Calculated properties

unsupported (001) thin film of brookite-phase TiO2 with 6 cation layers, Miller indices referred to a 9.2 × 5.4 × 5.1 Å cell, 7 H2O adsorbed per 50 Å² surface cell on each side
functional: r2SCAN on r2SCAN+rVV10 geometries
remark: not checked against measurements; these methods wrongly put other TiO2 phases below rutile
energy above the bulk rutile polymorph (P42/mnm) plus free H2O at 0 K: -257.9 meV per cation
energy of the parent bulk crystal relative to bulk rutile (P42/mnm): -28.7 meV per cation

free-standing GeO2 in the rutile structure (P42/mnm, (110) slab, thickness = 4 cation layers), 2×1 supercell, 4 H2O adsorbed on each surface per 36 Å² cell
functional: PBEsol on r2SCAN+rVV10 geometries
remark: not checked against measurements
energy above the bulk rutile polymorph (P42/mnm) plus free H2O at 0 K: -254.1 meV per cation